crystal  symmetry  case  functional  remark  result
indium- and chlorine-doped TiO2 anatase (1 In in place of titanium and 1 Cl in place of oxygen in 16 formula units)  -  stress-free Pm cell, most stable ordering found, in the frame of the ideal anatase cell with a ≤ b  r²SCAN+rVV10  this method missed its lab check; the cell is polar, so this may be a frozen ferroelectric's response  soft-mode frequency along the a axis 57 cm⁻¹; soft-mode frequency (E ∥ b) 50 cm⁻¹; frequency of the soft mode polarized along c 312 cm⁻¹; fractional soft-mode contribution to ε_ion along a 0.26; soft-mode fraction of the ionic dielectric tensor component ε_ion,bb 0.15; ratio of the soft-mode dielectric strength to the ionic permittivity along c 0.15
MgAl2O4  No. 227  (111) surface plane, spinel structure, 18.7 Å slab, relaxed in the 1×1 cell, a corrugated cut whose sides interlock by 0.65 Å, with Mg outermost on one side and O on the other, on the side cut with Mg outermost, for the outermost Mg atom  DFT (r2SCAN)  may depend on the slab's thickness  out-of-plane displacement Δz from the bulk site (positive outward) 0.24 Å; magnitude of the lateral shift from the unrelaxed bulk position 1.33 Å; QTAIM atomic charge 1.46 e; shortest magnesium-oxygen distance 1.877 Å; site-resolved magnetic moment 0.02 Bohr magnetons
cluster of 4 platinum atoms on the otherwise adsorbate-free (110) face of rutile TiO2  -  prior to any reaction with the substrate  DFT (PBEsol)  the same calculation in r2SCAN+rVV10 missed its lab check; depends on the slab's thickness  energy change on going from the flat-lying to the heaped or upright form 0.11 eV
ZrO2 (polar orthorhombic, No. 29) doped with Sc and V on 6.25% and 6.25% of the cation sites respectively  -  0 GPa, one Zr28Sc2V2O64 quasirandom supercell, spatially uniform +P to −P switching, tetragonal pathway  DFT (r2SCAN)  the same calculation in r2SCAN+rVV10 missed its lab check; real films switch at far lower fields  intrinsic coercive field from the maximum slope of the switching path, forward 7.9 MV/cm; backward intrinsic coercive field (maximum-slope estimate from the switching path) 7.6 MV/cm
Mo–O bond cleavage in MoO2(OH)-OMoO2OH (a cluster model of MoO3) by F⁻ in aqueous solution  -  pathway with the entering group first bound to the metal, at 1 M etchant with 2 more explicit waters  ωB97M-V/SMD//B3LYP-D4  this method missed its lab check; includes the metal's uptake of water; the metal may hold too few waters; forms with a further bridge, which can be much lower, were left out  electronic energy of the pre-reaction complex with respect to the separated reactants -104.4 kJ mol⁻¹; ΔE_elec of TS1 (Mo–F formation, H transfer) vs. separated reactants -96.3 kJ mol⁻¹; ΔE_el of the intermediate vs. separated reactants (scissile bond intact, new non-aqua ligand on the metal) -141.8 kJ mol⁻¹; ΔE(TS2, Mo–O cleavage + H transfer) vs. separated reactants -80.1 kJ mol⁻¹; electronic energy of the product complex relative to the isolated reactants -114.4 kJ mol⁻¹
α-cristobalite SiO2(101) surface with 4.9 single silanol groups/nm²  -  reaction O-AlMeCl* + NH3 → O-AlMe(NH2)* + HCl (co-reactant's ligand exchange; following O-H* + AlMe2Cl → O-AlMeCl* + CH4; the grafted Al is bonded to one O and one OH of the surface), computational cell spanning 1.63 nm^2  HSE06-D3(BJ)//r²SCAN+rVV10 with a CCSD(T) cluster correction  not checked against measurements; includes a rearrangement of the surface  adsorption energy prior to reaction (negative values indicate binding) -1.23 eV
Ge  No. 227  ordered substitutional alloy with Ga occupying 1/16 of the Ge sites, charge-neutral Ge15Ga cell with R3m symmetry, under [111] uniaxial tensile stress, remaining stresses zero  DFT (r2SCAN)  -  interatomic distance for the most elongated Ge–Ge neighbor pair under 12.5% tensile strain 2.712 Å; interatomic distance for the most elongated Ge–Ge neighbor pair under 15% tensile strain 2.779 Å; interatomic distance for the most elongated Ge–Ge neighbor pair under 17.5% tensile strain 2.860 Å; interatomic distance for the most elongated Ge–Ge neighbor pair under 18.6% tensile strain 2.904 Å; interatomic distance for the most elongated Ge–Ge neighbor pair under 20% tensile strain 2.953 Å; interatomic distance for the most elongated Ge–Ge neighbor pair under 22.5% tensile strain 3.054 Å
Al2La with an amorphous structure  -  quenched from the melt  DFT (PBEsol)  a learned potential made the glass  smallest distance between two lanthanum atoms 2.96 Å; shortest La–Al nearest-neighbor distance 2.94 Å; smallest distance between two aluminum atoms 2.52 Å
Mo3Al  Pm-3n  Y on Al's site  DFT (r2SCAN)  -  q_Bader(Y) 1.21 e; Y site moment, m(Y) 0 Bohr magnetons; relaxation volume 11.4 Å³; shortest yttrium-molybdenum distance 2.85 Å
single F atom inserted into amorphous Hf41Si11N48  -  in one cell, at the highest saddle of the easiest endless path, with nearby atoms Si 1.79, Hf 2.09, N 2.66 Å away, without zero-point energy  PBEsol on rescaled r²SCAN geometries  not checked against measurements; for H in metallic glasses such barriers are mostly above the measured ones; a learned potential made the glass  per-atom permeation barrier relative to gaseous F2 -2.27 eV; diffusion barrier 3.15 eV
gaseous ReI  -  name: rhenium monoiodide  binary-encounter-Bethe (BEB) theory on G0W0 levels//ωB97X-D3(BJ)  not checked against measurements; a ground state's spin is unsure  total ionization cross section at an incident electron energy of 8 eV 0.0600 Å²; total ionization cross section at an incident electron energy of 10 eV 0.657 Å²; total ionization cross section at an incident electron energy of 12 eV 2.05 Å²; total ionization cross section at an incident electron energy of 15 eV 4.48 Å²; total ionization cross section at an incident electron energy of 20 eV 7.40 Å²; total ionization cross section at an incident electron energy of 30 eV 10.6 Å²
bare monoclinic ZrO2(-111)  -  ordered monolayer of the thiol C4H10S (R-SH → RS* + H*, R = butyl, H* on a surface anion), 4.51 molecules per nm², 2 per cell  optB88-vdW on rev-vdW-DF2 geometries  this kind of calculation missed its lab check; such changes were mostly too negative; protons moved, so the layer isn't quite the equation's product  work function shift relative to the uncoated surface, from the vacuum potential step in the absence of band bending -1.38 eV
Si2H6_ad on the CoSi(100) facet terminated by both Co and Si and already bearing Cl adatoms at an areal density of 8.5 nm⁻²  -  periodic surface cell of 1.17 square nanometres  RPBE//rev-vdW-DF2  the same calculation in rev-vdW-DF2 missed its lab check on clean surfaces; the surface itself rearranges; it may split as it lands  adsorption energy E_ads (negative = bound) 0.18 eV
gaseous LaBr3  -  name: lanthanum tribromide  binary-encounter-Bethe (BEB) theory on G0W0 levels//ωB97X-D3(BJ)  not checked against measurements  Maxwellian EII rate coefficient at kT_e = 2 eV 7.3e-16 m³/s; Maxwellian EII rate coefficient at kT_e = 3 eV 5.9e-15 m³/s; Maxwellian EII rate coefficient at kT_e = 5 eV 3.5e-14 m³/s; Maxwellian EII rate coefficient at kT_e = 10 eV 1.6e-13 m³/s
Al(C2H5)3/D0_23-ZrAl3(110) (Al-terminated)  -  -  detailed balance with unit sticking on optB88-vdW//rev-vdW-DF2  the same calculation in rev-vdW-DF2 missed its lab check on binding energies; some starts fell apart, so it may be short-lived  log10 of the rate constant for desorption in s⁻¹ at 200 °C 5.3; log10 of the rate constant for desorption in s⁻¹ at 300 °C 7.6; log10 of the rate constant for desorption in s⁻¹ at 400 °C 9.2
thermal atomic layer deposition of Rh on Rh(100) from Rh(CH2CHCH2)3 and CH3OH, with Rh(CH2CHCH2)3 dosed first  -  doses: 10 Pa for 2 s then 100 Pa for 10 s, with 5 s purges  a mean-field microkinetic model on rev-vdW-DF2 (worse than guessing on published processes)  this model missed its lab check; the precursor already loosens a ligand as it lands; the model has no sink for the precursor's carbon, so any that stays limits growth; saturation is unsure, as dense layers rebuild the surface; no growth of Rh, with solid C favoured; that may be false, as this functional puts deposition too far uphill  net number of Rh atoms deposited per unit area per cycle at 100 °C 0.00 atoms/nm²; net number of Rh atoms deposited per unit area per cycle at 200 °C 0.00 atoms/nm²; net number of Rh atoms deposited per unit area per cycle at 300 °C 0.00 atoms/nm²; net number of Rh atoms deposited per unit area per cycle at 400 °C 0.00 atoms/nm²